Within r2SCAN, AlFeMnTi(110) (F-43m) (4.1 Å thick film) (remark: doubtful) is found to have a work function Φ of 4.18 eV.

A (001) film of MgZr (film thickness ~10 Å, {100}-oriented with respect to the parent cubic axes) was studied in LDA, where its work function Φ equals 3.73 eV.